Calculated properties

| crystal | space group | case | method | remark | result |
|---|---|---|---|---|---|
| 3C-SiC | - | manganese-for-silicon substitution, 3C polytype, charge 0, spin 3/2, about Cs symmetry, nucleus: Mn with 4 C at 1.97 to 1.99 Å, part of the defect and with the most spin | PBEsol on HSE06 geometries | not checked against measurements | nuclear quadrupole coupling constant of ⁵⁵Mn -54.7 MHz |
| zinc blende AlN with Mg on 12.5% of the cation sites and compensating vacancies on 4.17% of the N sites | - | stress-free, one quasi-random Al42Mg6N46 cell | DFT-r2SCAN | not checked against measurements | unit-cell parameter a 4.427 Å |
| HfO2(-111) (monoclinic, hydroxylated, 2.3 terminal OH + 2.3 bridging OH + 2.3 H2O per nm²) | - | C atom (in C8H25N4Sn; bonded to 3 H and N; C-N 1.47 Å; one of 2 alike) of reacted Sn(NMe2)4 (turned into C8H25N4Sn (with H from the slab, on Hf and O)), coverage 0.76 per nm² | HSE06 ΔSCF on r2SCAN+rVV10 geometries | its lab check passed, but had no case like this; other products may be lower | EB(C 1s) (adsorbate-free surface E_vac = 0, calibrated to one experimental line) 290.88 eV |
| α-cristobalite SiO2 cut along the (101) plane and hydroxylated to 4.9 Q³ Si–OH groups per nm² | - | etch step (*O)3Si(NH2) + HCl(g) → (*O)3SiCl + NH3(g) (HCl replacing NH2), 1.63 nm² cell | rev-vdW-DF2//r2SCAN+rVV10 | r2SCAN+rVV10 missed its lab check on barriers; a higher saddle may lie on the way; the saddle covers only a later part of the step | energy barrier from the adsorbed reactants to the transition state 0.77 eV |
| Y-substituted polar orthorhombic HfO2 with Y on 6.25% of cation sites and 1.56% of the O sites vacant to compensate it | - | clamped to the polar phase's (001) plane at +3% biaxial strain, in its own lowest orientation, one quasi-random Hf30Y2O63 cell | DFT-r2SCAN | not checked against measurements | calculated electronic band gap (counting any defect levels) 4.09 eV |
| amorphous In-Zn-O with In:Zn = 2:1 | - | Zn atom (bonded to 4 O; 3.74 Å from the defect) at interstitial H (charge -1; as a hydroxyl; nearest metals Zn at 2.5 Å, In at 2.5 Å, Zn at 2.5 Å, In at 2.9 Å and Zn at 3.1 Å) | LAK on r2SCAN geometries | such values missed their lab check; a learned potential made the glass; it may ionize in a larger cell; metals trap two of the electrons, and in HSE06 such forms are almost never as stable as charge +1 | C_Q (e²qQ/h) of ⁶⁷Zn 18.2 MHz |
| beta-Si3N4 | - | defect pair of a boron-for-silicon substitution and a magnesium-for-silicon substitution, in its lowest form at each charge | DFT-HSE06 | the pair may not be bound; not checked against measurements | transition level ε(2-/3-) measured from the VBM 2.64 eV; dε(-2/-3)/dP, referenced to the VBM 5 meV/GPa; d[EC − ε(-2/-3)]/dP 8 meV/GPa |
| YAl3N4 | Cm | rhodium-for-aluminum substitution, an ordered alloy, on the 2a site with 4 N neighbours at a mean 1.95 Å | DD-RSH-CAM | - | ZPL energy for hole capture by the -1 charge state 2.30 eV; relaxation energy for hole capture in charge state -1 0.79 eV; mean energy of the phonons coupled to hole capture by a centre of charge -1 62 meV; Huang–Rhys factor (lower bound) for hole capture in the -1 charge state 12.6; crossing-point barrier for nonradiative multiphonon hole capture by the center in charge state -1 0.73 eV; peak emission energy Eem for hole capture at charge -1 (if radiative) 1.52 eV |
| amorphous Ga-Zn oxide (Ga:Zn = 1:1) | - | O atom (bonded to 2 Ga and 2 Zn; to 2 Ga and 1 Zn without the defect; 3.21 Å from the defect) at interstitial H (charge -1; as a hydroxyl; nearest metals Ga at 2.5 Å, Zn at 2.6 Å, Zn at 2.7 Å, Ga at 2.7 Å and Ga at 3.6 Å) | HSE06 on r2SCAN geometries | such values missed their lab check; a learned potential made the glass; metals trap two of the electrons; includes a lasting rearrangement of the glass | NQCC C_Q for ¹⁷O 2.63 MHz |
| Mn diffusion along the Σ9 (114)[1-10] STGB in fcc Cu | - | - | DFT-r2SCAN | this method missed its lab check | segregation energy from the Cu lattice interior, most stable bulk site as reference (negative = stable segregation) -0.29 eV |
| Mo3Al | Pm-3n | freestanding nanowire (growth direction [110], diameter 0.44 nm), 7 atoms per repeat, as Al2Mo5 | DFT-r2SCAN | magnetic here, unlike the bulk, perhaps spuriously | mean relative bond-length change Δd/d0 on relaxing the ideal bulk-truncated structure -4.5 %; maximum wire width measured from nucleus to nucleus 3.7 Å |
| cleavage of the Ge-H bond of Ge(GeH3)3-H (a cluster model of germanium) by HF2⁻ with NH4⁺ in aqueous solution | - | 3 further explicit waters, etchant at 1 mol/L, its parts already together, direct path with no adduct | r2SCAN-D4/SMD//B3LYP-D4 | this method missed its lab check | free energy of the pre-reaction complex with respect to the isolated reactants at 25 °C 18.9 kJ mol⁻¹; free energy barrier measured from the isolated reactants at 25 °C for forming Ge–F and breaking Ge–H with H transfer 121.2 kJ mol⁻¹; Gibbs free energy change from the separated reactants to the product complex at 25 °C 20.5 kJ mol⁻¹ |